At the r²SCAN level, Al4CoNa [Pmma] shows a formation energy from the elements of -0.15 eV atom⁻¹.

According to r2SCAN+rVV10, LiNSn [P6_3mc] has a formation energy from the elements of -0.30 eV atom⁻¹.

At the r²SCAN level, Be5CN2 [P63mc] shows a formation energy from the elements of -0.78 eV atom⁻¹.

According to r²SCAN, Cu2S3 [P3m1] has a formation energy from the elements of -0.19 eV atom⁻¹.

According to r2SCAN+rVV10, CsRh6Te2 [P4/mmm] has a formation energy from the elements of -0.26 eV atom⁻¹.

According to r2SCAN+rVV10, Ag3K2Pt [P6_3/mmc] has a formation energy from the elements of -0.02 eV atom⁻¹.

At the r2SCANh level, ordered Mg0.25Hg0.75Se [P-43m] shows a formation energy from the elements of -0.58 eV atom⁻¹.

At the r²SCAN level, GdPaO4 [R-3m] shows a formation energy from the elements of -3.97 eV atom⁻¹.

At the r2SCAN+rVV10 level, Nb2S4SnTl [Pmm2] shows a formation energy from the elements of -1.01 eV atom⁻¹.

At the r²SCAN level, Al7O10 [C2/m] shows a formation energy from the elements of -3.20 eV atom⁻¹.

According to r2SCAN+rVV10, Cl2O3Si2 [R-3] has a formation energy from the elements of -2.47 eV atom⁻¹.

At the r2SCAN+rVV10 level, ordered Cs1.5K0.5AuBr [P4/mmm] shows a formation energy from the elements of -1.17 eV atom⁻¹.

At the r²SCAN level, AlMg3Te4 [P2/m] shows a formation energy from the elements of -0.85 eV atom⁻¹.

At the HSEsol level, ordered Mg0.5Cd0.5S [P-4m2] shows a formation energy from the elements of -1.16 eV atom⁻¹.

According to r2SCAN+rVV10, BiK2S2 [P2_1/c] has a formation energy from the elements of -0.96 eV atom⁻¹.

According to r²SCAN, AgIr11Sn10Te2 [P-3m1] has a formation energy from the elements of -0.21 eV atom⁻¹.

At the r²SCAN level, HfTa [Cmmm] shows a formation energy from the elements of 0.18 eV atom⁻¹.

According to r²SCAN, AlBe3N3 [P6_3/mmc] has a formation energy from the elements of -1.26 eV atom⁻¹.

At the r²SCAN level, GaMo3Si5 [C2] shows a formation energy from the elements of -0.41 eV atom⁻¹.

According to r²SCAN, Ag2SiF6 (silver hexafluorosilicate) [C2/m] has a formation energy from the elements of -2.46 eV atom⁻¹.

At the r²SCAN level, Au4Ti5 [I4/mmm] shows a formation energy from the elements of -0.42 eV atom⁻¹.

At the r2SCAN+rVV10 level, La2SnO2Cl [P4/nmm] shows a formation energy from the elements of -2.99 eV atom⁻¹.

At the r²SCAN level, Bi2O6Os [P4_2/mnm] shows a formation energy from the elements of -1.15 eV atom⁻¹.

According to r²SCAN, BiO3Y [R-3] has a formation energy from the elements of -2.49 eV atom⁻¹.